Calculated properties

1T-TiS$_2$ (space group P$\bar{3}$m1), bismuth incorporated on the sulfur sublattice, 1 in every 18 substituted; r²SCAN+D3(BJ); lattice parameter along the a axis 3.399 Å; c-axis length 5.847 Å; mean dopant–neighbour distance over the 3 closest atoms 2.980 Å; relative change in mean atomic volume 2.352 %
Ga2AlN3 (space group P3m1), C substituting for N (site 2 of 6), 16.7% C; PBEsol (remark: doubtful); total spin moment per cell 0.210 μ_B; largest single-site spin moment (m$_{max}$) 0.094 μ_B
CrSbSe (space group P213), (001) surface, 12.6 Å film; r2SCAN; largest single-site spin moment (m$_{max}$) 3.306 μ_B
hexagonal HfB$_2$(10$\bar{1}$1) slab, t$_{film}$ = 19.2 Å; HSE06; calculated electronic band gap 0.00 eV; vs measured: bulk HfB2 (P6/mmm): band gap = 0 eV (a metal, no gap)
SnTiZrS$_6$, neutral zirconium on the tin site in a sheet, 36 atoms per supercell, pure elements as reference; r2SCAN (remark: doubtful); defect formation enthalpy ΔH$_f$ -4.33 eV
InSrClBr$_2$(010) slab (space group P2$_1$/m), t$_{film}$ = 9.4 Å; r2SCAN; E$_{vac}$ − E$_{CBM}$ 2.21 eV
Zn$_3$SeTe$_2$(10$\bar{1}$0) slab (space group P6$_3$mc), t$_{film}$ = 7.2 Å; r2SCAN; surface energy per unit area 0.27 J m-2
Sr$_2$ZnPBi (space group Cmc2$_1$); r2SCAN; lattice parameter along the a axis 4.437 Å; lattice constant b 16.46 Å; c-axis length 7.997 Å; D$_{calc}$ 5.464 g/cm3; ⟨d$_{NN}$⟩ 2.805 Å; shortest nearest-neighbor distance 2.530 Å